Calculated properties

r²SCAN+rVV10 gives monoclinic K$_{6}$Br$_{2}$Cl$_{3}$F in C2/m a field gradient Vzz (Br) of 1.58 ×10²¹ V/m², a field gradient's asymmetry (Br) of 0.03, a quadrupole coupling size (Br) of 11.8 MHz, a highest NQR line (Br) of 5.91 MHz, a field gradient Vzz (F) of 0.61 ×10²¹ V/m² and a field gradient's asymmetry (F) of 0.95.

r²SCAN+U predicts that orthorhombic Zn$_{2}$Mn$_{3}$O$_{8}$ in Pmn2$_{1}$ has a magnetisation of 0.80 T.